DFT results

compound	case	theory	result
third intermediate in the aqueous cleavage of the Hf-O bond of Hf(OH)3-OHf(OH)3 (a cluster model of HfO2) by H2PO4⁻	3 further explicit waters, etchant at 1 mol/L, a path on which the metal first binds the new group; at this point: with the bond whole and a new group other than water on the metal	ωB97M-V/SMD//B3LYP-D4	Hf-O Wiberg bond order (bond to the leaving group) 0.39; intrinsic atomic orbital charge on the central Hf 1.70 e; intrinsic atomic orbital charge on the leaving O -0.81 e
Hf(OH)3-OAl(OH)2(H2O) (solvent: water)	initial state, bond at the dash not yet attacked	ωB97M-V/SMD//B3LYP-D4	Hf-O Wiberg bond order (bond to the leaving group) 1; intrinsic atomic orbital charge on the central Hf 1.89 e; intrinsic atomic orbital charge on the leaving O -0.97 e; HOMO energy -10.752 eV; LUMO energy (may be a diffuse state) 0.445 eV
the first transition state in the aqueous cleavage of the Hf-O bond of Hf(OH)3-OZr(OH)3 (a cluster model of doped or mixed HfO2) by HF with H3O⁺	3 further explicit waters, etchant at 1 mol/L, its parts already together, a path on which the metal first binds the new group; at this point: Hf-F forms	ωB97M-V/SMD//B3LYP-D4	Hf-O Wiberg bond order (bond to the leaving group) 0.95; intrinsic atomic orbital charge on the central Hf 1.80 e; intrinsic atomic orbital charge on the leaving O -0.80 e; Hf-F Wiberg bond order (forming bond) 0.10
the third intermediate in the aqueous cleavage of the Hf-O bond of Hf(OH)3-OHf(OH)3 (a cluster model of HfO2) by HF2⁻	2 further explicit waters, etchant at 1 mol/L, a path on which the metal first binds the new group; at this point: with the bond whole and a new group other than water on the metal	ωB97M-V/SMD//B3LYP-D4	Hf-O Wiberg bond order (bond to the leaving group) 0.42; intrinsic atomic orbital charge on the central Hf 1.76 e; intrinsic atomic orbital charge on the leaving O -0.83 e
second transition state in the aqueous cleavage of the Hf-O bond of Hf(OH)3-OAl(OH)2(H2O) (a cluster model of doped or mixed HfO2) by HF2⁻	3 further explicit waters, etchant at 1 mol/L, a path on which the metal first binds the new group; at this point: Hf-F forms	ωB97M-V/SMD//B3LYP-D4	Hf-O Wiberg bond order (bond to the leaving group) 0.54; intrinsic atomic orbital charge on the central Hf 1.86 e; intrinsic atomic orbital charge on the leaving O -0.88 e; Hf-F Wiberg bond order (forming bond) 0.08
fourth intermediate in the aqueous cleavage of the Hf-O bond of Hf(OH)2F-OHf(OH)3 (a cluster model of HfO2) by H2O2 (keeping its O-O bond)	3 further explicit waters, etchant at 1 mol/L, a path on which the metal first binds the new group; at this point: with the bond whole and a new group other than water on the metal	ωB97M-V/SMD//B3LYP-D4	Hf-O Wiberg bond order (bond to the leaving group) 0.20; intrinsic atomic orbital charge on the central Hf 1.81 e; intrinsic atomic orbital charge on the leaving O -0.68 e
second transition state in the aqueous cleavage of the Hf-O bond of Hf(OH)3-OHf(OH)3 (a cluster model of HfO2) by HF2⁻ with NH4⁺	3 further explicit waters, etchant at 1 mol/L, its parts already together, a path on which the metal first binds the new group; at this point: Hf-O breaks	ωB97M-V/SMD//B3LYP-D4	Hf-O Wiberg bond order (bond to the leaving group) 0.05; intrinsic atomic orbital charge on the central Hf 1.84 e; intrinsic atomic orbital charge on the leaving O -0.86 e
second intermediate in the aqueous cleavage of the Hf-O bond of Hf(OH)3-OTi(OH)3 (a cluster model of doped or mixed HfO2) by HF2⁻	3 further explicit waters, etchant at 1 mol/L, a path on which the metal first binds the new group; at this point: with the bond whole and a new group other than water on the metal	ωB97M-V/SMD//B3LYP-D4	Hf-O Wiberg bond order (bond to the leaving group) 0.62; intrinsic atomic orbital charge on the central Hf 1.76 e; intrinsic atomic orbital charge on the leaving O -0.78 e
first transition state in the aqueous cleavage of the Hf-O bond of Hf(OH)3-OAl(OH)2(H2O) (a cluster model of doped or mixed HfO2) by F⁻	3 further explicit waters, etchant at 1 mol/L, a path on which the metal first binds the new group; at this point: Hf-F forms	ωB97M-V/SMD//B3LYP-D4	Hf-O Wiberg bond order (bond to the leaving group) 0.42; intrinsic atomic orbital charge on the central Hf 1.73 e; intrinsic atomic orbital charge on the leaving O -0.89 e; Hf-F Wiberg bond order (forming bond) 0.10
1st TS of Hf-O scission in HfO2 wet etching (etchant H2SO4, water solvent, cluster model Hf(OH)3-OHf(OH)3)	3 further explicit waters, etchant at 1 mol/L, its parts already together, a path on which the metal first binds the new group; at this point: Hf-O forms	ωB97M-V/SMD//B3LYP-D4	Hf-O Wiberg bond order (bond to the leaving group) 0.52; intrinsic atomic orbital charge on the central Hf 1.81 e; intrinsic atomic orbital charge on the leaving O -0.81 e; Hf-O Wiberg bond order (forming bond) 0.07
transition state in the aqueous cleavage of the Hf-O bond of Hf(OH)2F-OHf(OH)3 (a cluster model of HfO2) by water	3 further explicit waters, in pure water, hydrolysis; at this point: Hf-O breaks	ωB97M-V/SMD//B3LYP-D4	Hf-O Wiberg bond order (bond to the leaving group) 0.08; intrinsic atomic orbital charge on the central Hf 1.80 e; intrinsic atomic orbital charge on the leaving O -0.85 e
second intermediate in the aqueous cleavage of the Hf-O bond of HfF3-OSi(OH)3 (a cluster model of a silicate of Hf) by H3PO4	3 further explicit waters, etchant at 1 mol/L, a path on which the metal first binds the new group; at this point: with the bond whole and a new group other than water on the metal	ωB97M-V/SMD//B3LYP-D4	Hf-O Wiberg bond order (bond to the leaving group) 0.68; intrinsic atomic orbital charge on the central Hf 1.84 e; intrinsic atomic orbital charge on the leaving O -0.98 e
first transition state in the aqueous cleavage of the Hf-O bond of Hf(OH)3-OTi(OH)3 (a cluster model of doped or mixed HfO2) by H3PO4	3 further explicit waters, etchant at 1 mol/L, a path on which the metal first binds the new group; at this point: Hf-O forms	ωB97M-V/SMD//B3LYP-D4	Hf-O Wiberg bond order (bond to the leaving group) 0.74; intrinsic atomic orbital charge on the central Hf 1.81 e; intrinsic atomic orbital charge on the leaving O -0.77 e; Hf-O Wiberg bond order (forming bond) 0.05
Hf(OH)3-OY(OH)2(H2O) (solvent: water)	initial state, bond at the dash not yet attacked	ωB97M-V/SMD//B3LYP-D4	Hf-O Wiberg bond order (bond to the leaving group) 1.13; intrinsic atomic orbital charge on the central Hf 1.82 e; intrinsic atomic orbital charge on the leaving O -0.88 e; HOMO energy -10.388 eV; LUMO energy (may be a diffuse state) 0.471 eV
third transition state in the aqueous cleavage of the Hf-O bond of Hf(OH)3-OHf(OH)3 (a cluster model of HfO2) by NH2OH (by its O)	3 further explicit waters, etchant at 1 mol/L, a path on which the metal first binds the new group; at this point: Hf-O breaks	ωB97M-V/SMD//B3LYP-D4	Hf-O Wiberg bond order (bond to the leaving group) 0.06; intrinsic atomic orbital charge on the central Hf 1.76 e; intrinsic atomic orbital charge on the leaving O -0.85 e
second transition state in the aqueous cleavage of the Hf-O bond of Hf(OH)3-OAl(OH)2(H2O) (a cluster model of doped or mixed HfO2) by H3PO4	3 further explicit waters, etchant at 1 mol/L, a path on which the metal first binds the new group; at this point: H transfer	ωB97M-V/SMD//B3LYP-D4	Hf-O Wiberg bond order (bond to the leaving group) 0.51; intrinsic atomic orbital charge on the central Hf 1.80 e; intrinsic atomic orbital charge on the leaving O -0.83 e